Within r2SCAN, a Ga atom (bonded to 5 O; 3.26 Å from the defect) at interstitial H (charge +1; as a hydroxyl; nearest metals In at 2.5 Å, In at 2.7 Å, Zn at 2.8 Å, In at 2.9 Å and In at 3.0 Å) in amorphous In-Ga-Zn-O (In:Ga:Zn = 5:1:3) (remark: not checked against measurements; a learned potential made the glass; without the cell's charged background, about 0.2 eV higher per unit of positive charge; with the core hole its sign may differ) is found to have an initial-state Ga 1s core-level shift (CLS) from the mean Ga binding energy in the defect-free film of 0.23 eV and an initial-state Ga 1s core-level binding energy shift relative to the same atom in the defect-free structure of 0.02 eV.
A Ga atom (bonded to 4 O; 3.47 Å from the defect) at interstitial H (charge -1; as H on metal; nearest metals Ga at 1.7 Å, In at 2.1 Å, In at 2.4 Å, Zn at 2.8 Å and In at 3.0 Å) in amorphous In-Ga-Zn-O (In:Ga:Zn = 1:2:1) was studied in r2SCAN (remark: not checked against measurements; a learned potential made the glass; usually not the lowest form at this charge; includes a lasting rearrangement of the glass; without the cell's charged background, about 0.2 eV higher per unit of positive charge; with the core hole its sign may differ), where its initial-state Ga 1s core-level shift (CLS) from the mean Ga binding energy in the defect-free film equals -0.15 eV and its initial-state Ga 1s core-level binding energy shift relative to the same atom in the defect-free structure equals -0.17 eV.
Within r2SCAN, a Ga atom (bonded to 4 O; 3.15 Å from the defect) at interstitial H (charge -1; as H on metal; nearest metals In at 1.9 Å, In at 2.3 Å, In at 2.9 Å, Ga at 3.1 Å and Ga at 3.4 Å) in amorphous In-Ga-Zn oxide (In:Ga:Zn = 10:1:1) (remark: not checked against measurements; a learned potential made the glass; usually not the lowest form at this charge; without the cell's charged background, about 0.2 eV higher per unit of positive charge; with the core hole its sign may differ) is found to have an initial-state Ga 1s core-level shift (CLS) from the mean Ga binding energy in the defect-free film of -0.19 eV and an initial-state Ga 1s core-level binding energy shift relative to the same atom in the defect-free structure of 0.01 eV.
A Ga atom (neighbours O at 1.82, 1.90 and 1.91 Å; H at 1.58 Å; nearest metal Ga at 3.23 Å; 1.58 Å from the defect) at an O vacancy holding two H (charge 0; as two H on metals; the missing O was bonded to 3 Ga; nearest metals Ga at 1.9 Å, Ga at 2.0 Å, Ga at 2.4 Å, Ga at 3.3 Å and Ga at 3.4 Å) in amorphous Ga-Zn oxide (Ga:Zn = 2:1) was studied in r2SCAN (remark: not checked against measurements; a learned potential made the glass; with the core hole its sign may differ), where its initial-state Ga 1s core-level shift (CLS) from the mean Ga binding energy in the defect-free film equals 0.58 eV and its initial-state Ga 1s core-level binding energy shift relative to the same atom in the defect-free structure equals -0.07 eV.
Within r2SCAN, a Ga atom (bonded to 4 O; 2.84 Å from the defect) at an O vacancy holding two H (charge +2; as one H on metal and a hydroxyl; the missing O was bonded to 1 In and 2 Ga; nearest metals In at 1.8 Å, Ga at 1.8 Å, Ga at 2.7 Å, Ga at 2.9 Å and Ga at 3.5 Å) in a-In-Ga-O (cation ratio In:Ga = 3:1) (remark: not checked against measurements; a learned potential made the glass; without the cell's charged background, about 0.2 eV higher per unit of positive charge; with the core hole its sign may differ) is found to have an initial-state Ga 1s core-level shift (CLS) from the mean Ga binding energy in the defect-free film of 0.06 eV and an initial-state Ga 1s core-level binding energy shift relative to the same atom in the defect-free structure of 0.28 eV.
Within r2SCAN, a Ga atom (bonded to 5 O; 3.08 Å from the defect) at interstitial H (charge -1; as a hydroxyl; nearest metals Ga at 2.3 Å, Zn at 2.8 Å, Ga at 3.0 Å, Ga at 3.1 Å and Ga at 3.1 Å) in a-Ga-Zn-O (cation ratio Ga:Zn = 5:1) (remark: not checked against measurements; a learned potential made the glass; metals trap two of the electrons, and in HSE06 such forms are almost never as stable as charge +1; without the cell's charged background, about 0.2 eV higher per unit of positive charge; with the core hole its sign may differ) is found to have an initial-state Ga 1s core-level shift (CLS) from the mean Ga binding energy in the defect-free film of -0.08 eV and an initial-state Ga 1s core-level binding energy shift relative to the same atom in the defect-free structure of -0.27 eV.
Within r2SCAN, a Ga atom (bonded to 5 O; 2.69 Å from the defect) at interstitial H (charge +1; as a hydroxyl; nearest metals Zn at 2.5 Å, In at 2.6 Å, Zn at 2.6 Å, Ga at 2.7 Å and Zn at 2.9 Å) in low-density amorphous InGaZnO₄ (5.53 g/cm³) (remark: not checked against measurements; a learned potential made the glass; the structure isn't a minimum in HSE06; includes a lasting rearrangement of the glass; without the cell's charged background, about 0.2 eV higher per unit of positive charge; with the core hole its sign may differ) is found to have an initial-state Ga 1s core-level shift (CLS) from the mean Ga binding energy in the defect-free film of 0.06 eV and an initial-state Ga 1s core-level binding energy shift relative to the same atom in the defect-free structure of 0.13 eV.
Within r2SCAN, a Ga atom (neighbours O at 1.79, 1.88 and 2.00 Å; H at 1.53 Å; nearest metal Ga at 3.01 Å; 1.53 Å from the defect) at an O vacancy holding one H (charge +1; as H on metal; the missing O was bonded to 3 Ga; nearest metals Ga at 2.0 Å, Ga at 2.2 Å, Ga at 2.7 Å, Ga at 3.0 Å and Ga at 3.3 Å) in amorphous In-Ga oxide (In:Ga = 1:5) (remark: not checked against measurements; a learned potential made the glass; includes a lasting rearrangement of the glass; without the cell's charged background, about 0.2 eV higher per unit of positive charge; with the core hole its sign may differ) is found to have an initial-state Ga 1s core-level shift (CLS) from the mean Ga binding energy in the defect-free film of -0.21 eV and an initial-state Ga 1s core-level binding energy shift relative to the same atom in the defect-free structure of -0.15 eV.
Within r2SCAN, a Ga atom (bonded to 6 O; to 5 O without the defect; 4.00 Å from the defect) at an O vacancy holding two H (charge +2; as one H on metal and a hydroxyl; the missing O was bonded to 1 In and 2 Ga; nearest metals Ga at 1.8 Å, In at 2.1 Å, Ga at 2.2 Å, In at 3.3 Å and Ga at 3.6 Å) in a-In-Ga-O (cation ratio In:Ga = 1:2) (remark: not checked against measurements; a learned potential made the glass; the structure isn't a minimum in HSE06; without the cell's charged background, about 0.2 eV higher per unit of positive charge; with the core hole its sign may differ) is found to have an initial-state Ga 1s core-level shift (CLS) from the mean Ga binding energy in the defect-free film of 0.01 eV and an initial-state Ga 1s core-level binding energy shift relative to the same atom in the defect-free structure of 0.67 eV.
A Ga atom (bonded to 4 O; 3.96 Å from the defect) at an O vacancy (charge 0; the missing O was bonded to 2 Ga and 1 Zn; nearest metals Ga at 1.5 Å, Ga at 1.8 Å, Zn at 2.7 Å, Ga at 3.4 Å and Zn at 3.5 Å) in amorphous In-Ga-Zn-O (In:Ga:Zn = 1:3:2) was studied in r2SCAN (remark: not checked against measurements; a learned potential made the glass; with the core hole its sign may differ), where its initial-state Ga 1s core-level shift (CLS) from the mean Ga binding energy in the defect-free film equals 0.26 eV and its initial-state Ga 1s core-level binding energy shift relative to the same atom in the defect-free structure equals 0.25 eV.
A Ga atom (bonded to 4 O and 1 H; to 5 O without the defect; 2.17 Å from the defect) at interstitial H (charge -1; as H on metal; nearest metals Ga at 1.6 Å, Ga at 2.2 Å, Ga at 2.5 Å, Ga at 2.6 Å and Ga at 3.2 Å) in amorphous-phase Ga₂O₃ was studied in r2SCAN (remark: not checked against measurements; a learned potential made the glass; usually not the lowest form at this charge; includes a lasting rearrangement of the glass; without the cell's charged background, about 0.2 eV higher per unit of positive charge; with the core hole its sign may differ), where its initial-state Ga 1s core-level shift (CLS) from the mean Ga binding energy in the defect-free film equals -0.29 eV and its initial-state Ga 1s core-level binding energy shift relative to the same atom in the defect-free structure equals -0.49 eV.
A Ga atom (with a share of the trapped electrons; neighbours O at 1.87, 1.87, 2.16 and 2.34 Å; nearest metal Ga at 2.68 Å; 1.59 Å from the defect) at an O vacancy (charge 0; the missing O was bonded to 2 Ga and 1 Zn; nearest metals Ga at 1.6 Å, Ga at 1.6 Å, Zn at 2.4 Å, Zn at 3.2 Å and Zn at 3.6 Å) in amorphous In-Ga-Zn-O (In:Ga:Zn = 1:1:2) was studied in r2SCAN (remark: not checked against measurements; a learned potential made the glass; with the core hole its sign may differ), where its initial-state Ga 1s core-level shift (CLS) from the mean Ga binding energy in the defect-free film equals 0.28 eV and its initial-state Ga 1s core-level binding energy shift relative to the same atom in the defect-free structure equals 0.40 eV.
Within r2SCAN, a Ga atom (bonded to 5 O; to 4 O without the defect; 3.70 Å from the defect) at an O vacancy (charge +2; the missing O was bonded to 2 In and 1 Ga; nearest metals In at 2.1 Å, In at 2.4 Å, Ga at 2.6 Å, Ga at 3.6 Å and In at 3.7 Å) in a-In-Ga-O (cation ratio In:Ga = 1:1) (remark: not checked against measurements; a learned potential made the glass; includes a lasting rearrangement of the glass; without the cell's charged background, about 0.2 eV higher per unit of positive charge; with the core hole its sign may differ) is found to have an initial-state Ga 1s core-level shift (CLS) from the mean Ga binding energy in the defect-free film of 0.26 eV and an initial-state Ga 1s core-level binding energy shift relative to the same atom in the defect-free structure of 0.19 eV.
Within r2SCAN, a Ga atom (bonded to 4 O; 2.87 Å from the defect) at an O vacancy holding one H (charge +1; as H on metal; the missing O was bonded to 3 In and 1 Ga; nearest metals In at 2.1 Å, Ga at 2.1 Å, In at 2.4 Å, In at 2.6 Å and In at 3.3 Å) in a-In-Ga-O (cation ratio In:Ga = 2:1) (remark: not checked against measurements; a learned potential made the glass; without the cell's charged background, about 0.2 eV higher per unit of positive charge; with the core hole its sign may differ) is found to have an initial-state Ga 1s core-level shift (CLS) from the mean Ga binding energy in the defect-free film of 0.15 eV and an initial-state Ga 1s core-level binding energy shift relative to the same atom in the defect-free structure of 0.07 eV.
Within r2SCAN, a Ga atom (bonded to 4 O; 3.19 Å from the defect) at interstitial H (charge -1; as H on metal; nearest metals In at 1.9 Å, Zn at 2.0 Å, In at 2.0 Å, Ga at 3.2 Å and In at 3.5 Å) in amorphous In-Ga-Zn-O (In:Ga:Zn = 4:1:1) (remark: not checked against measurements; a learned potential made the glass; usually not the lowest form at this charge; without the cell's charged background, about 0.2 eV higher per unit of positive charge; with the core hole its sign may differ) is found to have an initial-state Ga 1s core-level shift (CLS) from the mean Ga binding energy in the defect-free film of -0.11 eV and an initial-state Ga 1s core-level binding energy shift relative to the same atom in the defect-free structure of 0.00 eV.
A Ga atom (bonded to 5 O; 2.43 Å from the defect) at an O vacancy holding two H (charge +2; as one H on metal and a hydroxyl; the missing O was bonded to 1 In and 2 Ga; nearest metals Ga at 2.0 Å, In at 2.0 Å, Ga at 2.5 Å, Zn at 3.5 Å and Ga at 3.5 Å) in amorphous In-Ga-Zn-O (In:Ga:Zn = 2:3:1) was studied in r2SCAN (remark: not checked against measurements; a learned potential made the glass; without the cell's charged background, about 0.2 eV higher per unit of positive charge; with the core hole its sign may differ), where its initial-state Ga 1s core-level shift (CLS) from the mean Ga binding energy in the defect-free film equals 0.28 eV and its initial-state Ga 1s core-level binding energy shift relative to the same atom in the defect-free structure equals 0.60 eV.